Computed values

According to GGA-PBEsol, Cl substituting for Se in a sheet of TaSe2 (4.17% Cl) has an out-of-plane distance between the outermost atoms of 3.390 Å, a ⟨dNN⟩ (dopant site, 3-fold coordination) of 2.557 Å and a relative change in area per atom of -0.406 %.

According to r²SCAN, a neutral F vacancy in a sheet of SrBiS2F (20-atom cell) has an out-of-plane distance between the outermost atoms of 10.10 Å, a mean outward NN displacement Δr around the defect of 0.186 Å and a largest host-atom relaxation distance of 0.409 Å.

According to GGA-PBEsol, neutral antisite antimony on the scandium sublattice in a sheet of ScSbSeTe2 (calculated in a cell of 35 atoms) has an out-of-plane distance between the outermost atoms of 6.952 Å, a mean outward NN displacement Δr around the defect of 0.163 Å and a largest host-atom relaxation distance of 0.171 Å.

According to GGA-PBEsol, a neutral hafnium vacancy in a sheet of HfZrSnSe6 (calculated in a cell of 36 atoms) has an out-of-plane distance between the outermost atoms of 3.263 Å, a mean outward NN displacement Δr around the defect of 0.052 Å and a largest host-atom relaxation distance of 0.167 Å.

According to GGA-PBE, Al substituting for Sn in a sheet of SnGeS2 (25% Al) has an out-of-plane distance between the outermost atoms of 8.112 Å, a ⟨dNN⟩ (dopant site, 3-fold coordination) of 2.339 Å and a relative change in area per atom of -0.399 %.

At the GGA-PBE level, neutral antisite tellurium on the antimony sublattice in a sheet of Sb2Te3 (calculated in a cell of 35 atoms) shows an out-of-plane distance between the outermost atoms of 7.436 Å, a mean outward NN displacement Δr around the defect of -0.003 Å and a largest host-atom relaxation distance of 0.043 Å.

According to GGA-PBE, a neutral Te vacancy (next to 3 Bi, 2 Sb and 1 Sc) in a sheet of Bi2ScSbSe2Te4 (20-atom cell) has an out-of-plane distance between the outermost atoms of 7.249 Å, a mean outward NN displacement Δr around the defect of -0.095 Å and a largest host-atom relaxation distance of 0.296 Å.

At the GGA-PBEsol level, Bi substituting for Se (site 1 of 2) in a sheet of Ga3Te2Se (25% Bi) shows an out-of-plane distance between the outermost atoms of 5.510 Å, a ⟨dNN⟩ (dopant site, 3-fold coordination) of 2.713 Å and a relative change in area per atom of -0.025 %.

According to r²SCAN+D3(BJ), a 2D form of alpha-HgI2 (2-layer slab) (remark: doubtful) has an out-of-plane distance between the outermost atoms of 9.943 Å.

At the GGA-PBEsol level, a neutral Te-on-Se antisite (site 3 of 5) in a sheet of Hf2ZrSe5Te (27-atom cell) shows an out-of-plane distance between the outermost atoms of 3.477 Å, a mean outward NN displacement Δr around the defect of 0.027 Å and a largest host-atom relaxation distance of 0.040 Å.

At the GGA-PBE level, substitutional copper on the zinc site in a sheet of MgZnCl4 (16.7% Cu doping) shows an out-of-plane distance between the outermost atoms of 2.832 Å, a ⟨dNN⟩ (dopant site, 6-fold coordination) of 2.480 Å and a relative change in area per atom of -0.093 %.

According to GGA-PBEsol, a slab model of the (100) surface of MgFeF4 (~10 Å thick ({110} of the parent tetragonal lattice), outermost F replaced by H) has an out-of-plane distance between the outermost atoms of 9.158 Å and a separation between a replacement atom and the closest atom in the rest of the thin film of 1.852 Å.

At the GGA-PBE level, substitutional phosphorus on the selenium site (next to 3 Sb) in a sheet of InSbSe3 (16.7% P doping) shows an out-of-plane distance between the outermost atoms of 6.835 Å, a ⟨dNN⟩ (dopant site, 3-fold coordination) of 2.645 Å and a relative change in area per atom of -4.187 %.

According to GGA-PBEsol, a neutral selenium vacancy in a sheet of PtSSe (calculated in a cell of 36 atoms) has an out-of-plane distance between the outermost atoms of 2.602 Å, a mean outward NN displacement Δr around the defect of -0.045 Å and a largest host-atom relaxation distance of 0.134 Å.

At the GGA-PBE level, a neutral tellurium vacancy (next to 4 Te and 2 Zr) in a sheet of ZrTe5 (calculated in a cell of 36 atoms) shows an out-of-plane distance between the outermost atoms of 5.390 Å, a mean outward NN displacement Δr around the defect of -0.080 Å and a largest host-atom relaxation distance of 0.165 Å.

At the GGA-PBE level, substitutional germanium on the antimony site (6-fold site) in a sheet of Sb2Se3 (12.5% Ge doping) shows an out-of-plane distance between the outermost atoms of 6.155 Å, a ⟨dNN⟩ (dopant site, 6-fold coordination) of 2.763 Å and a relative change in area per atom of -5.900 %.

At the GGA-PBEsol level, substitutional bismuth on the rhenium site in a sheet of TiReS4 (16.7% Bi-doped, at an in-plane biaxial strain of -0.75%) shows an out-of-plane distance between the outermost atoms of 3.260 Å, a ⟨dNN⟩ (dopant site, 6-fold coordination) of 2.646 Å and a relative change in area per atom of 0.000 %.

At the GGA-PBEsol level, a neutral selenium vacancy (next to 2 Nb and 1 W) in a sheet of NbWS2Se2 (calculated in a cell of 36 atoms) shows an out-of-plane distance between the outermost atoms of 3.291 Å, a mean outward NN displacement Δr around the defect of 0.143 Å and a largest host-atom relaxation distance of 0.292 Å.

According to GGA-PBE, a neutral tellurium vacancy (site 2 of 3) in a sheet of Sb4S3Te3 (calculated in a cell of 20 atoms) has an out-of-plane distance between the outermost atoms of 7.158 Å, a mean outward NN displacement Δr around the defect of -0.125 Å and a largest host-atom relaxation distance of 0.515 Å.

At the GGA-PBEsol level, a neutral S vacancy in a sheet of TaS2 (36-atom cell) shows an out-of-plane distance between the outermost atoms of 3.184 Å, a mean outward NN displacement Δr around the defect of 0.265 Å and a largest host-atom relaxation distance of 0.627 Å.

According to GGA-PBEsol, a neutral hydrogen vacancy in a sheet of Si3H (calculated in a cell of 32 atoms) has an out-of-plane distance between the outermost atoms of 10.07 Å, a mean outward NN displacement Δr around the defect of 0.056 Å and a largest host-atom relaxation distance of 0.056 Å.

At the GGA-PBE level, a (010) film of CaF2 (about 8 Å thick, with H for the outermost F) shows an out-of-plane distance between the outermost atoms of 6.995 Å and a separation between a replacement atom and the closest atom in the rest of the thin film of 2.115 Å.

According to r²SCAN, substitutional chlorine on the sulfur site in a sheet of HfSnS2Se2 (8.33% Cl doping) has an out-of-plane distance between the outermost atoms of 3.190 Å, a ⟨dNN⟩ (dopant site, 3-fold coordination) of 2.810 Å and a relative change in area per atom of 0.747 %.

According to rev-vdW-DF2, substitutional arsenic on the selenium site (next to 3 Sb) in a sheet of GeSb2Se4 (6.25% As-doped, at an in-plane biaxial strain of +2.4%) has an out-of-plane distance between the outermost atoms of 10.35 Å, a ⟨dNN⟩ (dopant site, 3-fold coordination) of 2.765 Å and a relative change in area per atom of 0.000 %.